Calculated properties

HSE06 predicts that tetragonal VAu15Cu16 (space group No. 139) has a near-Fermi-level density of states (DOS, window half-width ≈ 0.4 eV) of 0.235 states/eV per atom, a spin polarization around the Fermi energy of 1.75 % and a maximum local spin moment of 2.671 μ_B.
r2SCAN+rVV10 predicts that a freestanding sheet of rhombohedral InNbO3 (space group No. 148) (layer count 4) has a nearest-neighbor distance averaged over all atoms of 2.015 Å, an out-of-plane distance between the outermost atoms of 25.97 Å and an average interlayer distance d of 6.978 Å.
r2SCAN+rVV10 gives a monoclinic Na2CrF4(010) slab (space group No. 14) (9.4-Å-thick slab) a maximum local spin moment of 3.254 μ_B.
SevenNet-l3i5 (machine-learned potential) gives a substitutional silicon impurity at the aluminum site (Si_{Al}) in rhombohedral SrBi2Al2O7 (space group No. 155) (1 of 8 replaced) an energy of substitution of -0.2 eV.